Calculations on a 2D sheet of ordered Al₀.₇₅Ga₀.₂₅Te₀.₅Se₀.₂₅S₀.₂₅ with GGA-PBEsol yield a ΔEf of -0.50 eV/atom. Calculations on epsilon-Ag₃Sn(100) surface [Pmmn] (7.3 Å film) with r²SCAN+rVV10 yield a DOS within ~0.2 eV of EF of 0.303 states/eV per atom. Calculations on F substituting for N in TiZrN2 [R-3m] (1 in 14) with GGA-PBE yield a DOS within ~0.4 eV of EF of 0.419 states/eV per atom. With GGA-PBE, we obtain for tetragonal SrTiO₃ a ΔEf of -3.16 eV/atom. Experimentally, SrTiO3 (Pm-3m) has a formation enthalpy of -1680.7 kJ/mol, or -3.4839 eV/atom (298 K). With GGA-PBEsol, we obtain for ordered AlP₀.₂As₀.₆Sb₀.₂ [Imm2] a me* of 0.20 m₀. With PBE+D3(BJ), we obtain for a neutral N vacancy defect (site 4 of 4) in alpha-Ge₃N₄ (28-atom cell) (remark: doubtful: the moment doesn't fit the electron count, so bands are partly filled on this k-mesh) a total magnetization of the cell of 0.556 μ_B and a maximum spin magnetic moment on a single atom of 0.122 μ_B. With GGA-PBE, we obtain for BaMg₂Sb₂(10-11) surface [P-3m1] (14.9 Å film) a specific surface energy of 0.63 J m-2. With GGA-PBE, we obtain for ordered GaP₀.₆As₀.₄(11-20) surface [R3m] (5.9 Å film) an ionization potential of 5.25 eV. With r²SCAN+D3(BJ), we obtain for a sheet of GeSe2 [P-3m1] (4 layers) an ionization potential of 5.86 eV. Calculations on a (100)-cut slab of PtZnAl₄ (about 9 Å thick) with DFT-LDA yield a lattice parameter a of 4.967 Å, a b-axis lattice constant of 6.126 Å, a ⟨dNN⟩ of 2.504 Å and a height difference Δz between the highest and lowest atoms of 7.494 Å. With GGA-PBEsol, we obtain for CoCu₃(110) surface [Pmmm] (6.1 Å film) a magnetic moment per atom of 0.37 μB/atom. With DFT-LDA, we obtain for ordered Al₀.₅In₀.₅GaO₃ [R3] a ΔEf of -2.51 eV/atom.